DFT results

Nb3Ir in Pm-3n, -0.5% biaxial strain in the (001) plane by DFT-r2SCAN (remark: without LO-TO splitting) -> top zone-centre optical mode 304 cm-1
monoclinic Ga₅P₄Sb in Cm, #8 by GFN1-xTB (tight binding) (remark: without LO-TO splitting) -> top zone-centre optical mode 334 cm-1